Calculated properties

compound	space group	case	theory	defect formation energy [eV]
LaAu	Cmcm	neutral H interstitial, under -0.5% of biaxial strain in the (001) plane, 24-atom cell, La-rich	DFT-PBEsol	-0.62